Simulation summary

r2SCAN gives CsKGe2As2 in P3m1 a bulk modulus of 34 GPa. HSE06+D3(BJ) predicts that C18H10S2 in No. 14 has a calculated smallest direct gap of 3.093 eV. LAK gives CrRu3 in No. 221 a calculated bandgap energy of 0.00 eV. PBEsol predicts that CdAu2Ga in No. 194 has a calculated bandgap energy of 0.00 eV. RS-DDH predicts that NdHI2 in No. 160 (remark: not the ground state) has a largest local spin magnetic moment μ_spin of 2.923 μ_B. r2SCAN+rVV10 gives Sc2CoGa in P4/mmm a magnetic moment of 0.19 μB/atom. HSE12 gives Cu2Al3 in P-3m1 (+2.4% uniaxial strain along [1-100]) a calculated bandgap energy of 0.00 eV. TPSS gives HfPtS3Te in P3m1 (+4.5% uniaxial strain along [0001]) an electron band mass of 0.64 mₑ. HSE06 gives Pb3Ge2O7 in No. 167 a calculated bandgap energy of 3.36 eV. PET-OMAD-S (machine-learned potential) predicts that W3MoO12 in I4mm (+2.4% uniaxial strain along [100]) has an average volume per atom of 14.1 Å^3/atom. HSE06 predicts that CrAs2 in C2/m has a calculated bandgap energy of 0.00 eV. SevenNet-l3i5+D3(BJ) (machine-learned potential) gives ordered HgSe0.5Te0.5 in No. 121 an average volume per atom of 32.3 Å^3/atom.